Crystal	Symmetry	System	Theory	Remark	Result
Ca$_4$MgSe$_5$	R$\bar{3}$m, No. 166	-	PBEsol	-	θ$_D$ from the mean sound velocity 336.8 K
BaCaRh$_2$Ge$_2$	P4mm, No. 99	-	PET-OMat-S (machine-learned potential)	-	V/N 24.6 Å^3/atom
ScHfIr$_2$	P4/mmm, No. 123	-	LDA	-	computed bandgap 0.00 eV
stannite Ag$_2$CoSnS$_4$	-	-	r2SCAN	not the ground state	V/N 22.5 Å^3/atom
MgRuCoSi	F$\bar{4}$3m, No. 216	-	AM05	-	DOS near E$_F$ (about ±0.2 eV) 0.575 states/eV per atom; average band velocity magnitude at E$_F$ 4.362 10⁵ m/s
NiAs-type TiS	-	-	HSE06	doubtful: the average over energy may be far from the value at the Fermi level itself, and can even change the other way	DOS near E$_F$ (about ±0.2 eV) 0.349 states/eV per atom
NbRhGe	F-43m	+0.5% uniaxial strain along [110]	HSE06	-	computed lowest direct bandgap 1.706 eV
Ti$_4$GaC$_2$P	P$\bar{6}$m2, No. 187	-	r2SCAN	-	DOS near E$_F$ (about ±0.2 eV) 0.473 states/eV per atom
Sc$_6$Pt$_4$AlGa	C2/m, No. 12	-	LAK	-	computed bandgap 0.00 eV
GeSi$_5$	P3m1, No. 156	(0001) biaxial strain, ε = -2.25%	GFN1-xTB (tight binding)	-	V/N 21.6 Å^3/atom
ScGaAl$_2$N$_4$	P$\bar{4}$2m, No. 111	under uniaxial strain of -4.5% in the [001] direction, other dimensions fixed	DD-r²SCANH	-	computed bandgap 4.91 eV
Ga$_2$GeTe	I$\bar{4}$2d, No. 122	(001) biaxial strain, ε = +1%	r2SCAN	-	strain perpendicular to the (001) plane -0.851 %